r2SCAN+rVV10 predicts that a (010)-oriented orthorhombic caesium calcium iodide surface (outermost layer half a plane of CsI, subsurface I) has an outward displacement of the outermost Cs atoms relative to the slab centre of -0.25 Å and an outward displacement of the outermost I atoms relative to the slab centre of 0.10 Å.
r²SCAN gives a (001)-oriented monoclinic NaGe6As6 surface [C2/m, #12] (outermost layer half a plane of Na, subsurface As) an outward displacement of the outermost Na atoms relative to the slab centre of -0.40 Å.
r²SCAN predicts that the (110) surface of Pt [Fm-3m] (ending in Pt over Pt) has an outward displacement of the outermost Pt atoms relative to the slab centre of -0.14 Å.
r²SCAN gives a (110)-oriented MoSi2-type Al2Fe surface [I4/mmm, #139] (outermost layer Al2Fe, subsurface Al2Fe) an outward displacement of the outermost Fe atoms relative to the slab centre of 0.03 Å and an outward displacement of the outermost Al atoms relative to the slab centre of 0.07 Å.
r²SCAN predicts that a (11-20)-oriented hexagonal Ru3YB2 surface [P6/mmm, #191] (outermost layer half a plane of Ru, subsurface YRuB2) has an outward displacement of the outermost Ru atoms relative to the slab centre of -0.03 Å.
r²SCAN gives the (001) surface of Sc4GeS2 [Cmcm] (ending in half a plane of ScGe over Sc) an outward displacement of the outermost Sc atoms relative to the slab centre of -0.04 Å and an outward displacement of the outermost Ge atoms relative to the slab centre of -0.44 Å.
r²SCAN predicts that a (001)-oriented orthorhombic IrMn2 surface [Cmcm, #63] (outermost layer IrMn2, subsurface IrMn2) has an outward displacement of the outermost Mn atoms relative to the slab centre of 0.08 Å and an outward displacement of the outermost Ir atoms relative to the slab centre of -0.16 Å.
r²SCAN predicts that a (100)-oriented orthorhombic Ni4Sc3Si4 surface [Immm, #71] (outermost layer Ni4Sc3Si4, subsurface Ni4Sc3Si4) has an outward displacement of the outermost Ni atoms relative to the slab centre of -0.26 Å.